DFT results

Q: What does r²SCAN+rVV10 give for the reaction O-H* + (O)2AlMe* → (O)3Al* + CH4 (later ligand exchange; following O-H* + AlMe3 → O-AlMe2* + CH4 and then O-H* + O-AlMe2* → (O)2AlMe* + CH4; the grafted Al is bonded to two O and one OH of the surface) on amorphous SiO₂ with 4.1×10¹⁴ OH/cm² (1.45 nm² surface cell) (remark: one patch of a glass that a learned potential made)?
A: The zero-point vibrational energy correction to the barrier height is -0.10 eV and the zero-point energy correction to the reaction energy to the separated products is -0.03 eV.

Task: estimate the r²SCAN+rVV10 result for the reaction SiH3Cl(g) → SiH3* + Cl* (dissociative adsorption; SiH3 goes to the Ge atom and Cl to the Si atom) at the two atoms of one dimer (bare Si and bare Ge) on otherwise H-saturated Si(001)(2×1) (2.36 nm² surface cell).
Answer: zero-point vibrational energy (ZPVE) correction to the barrier height, measured from the adsorbed state -0.01 eV, ZPE correction to the transition state energy, referenced to the separated reactants 0.02 eV, ZPE correction to the adsorption energy of the unreacted adsorbed state 0.03 eV and ZPE correction to the reaction energy, separated reactants → product 0.02 eV

Q: What does r²SCAN+rVV10 give for the etch step (*Si)2(*SiH)SiF + HF(g) → (*Si)(*SiH)SiF2 + *SiH (HF breaking the Si-Si back bond; doped with As; As in place of a subsurface Si, two bonds from the site) on Si(100)-(2×1):H with one H per dimer atom (1.18 nm² surface cell) (remark: a state is metallic, and so sensitive to the k-mesh)?
A: The ZPE correction to Ea (adsorbed state → TS) is -0.16 eV, the zero-point energy correction to the TS energy with respect to the isolated reactants is -0.09 eV and the zero-point energy correction to the adsorption energy prior to reaction is 0.07 eV.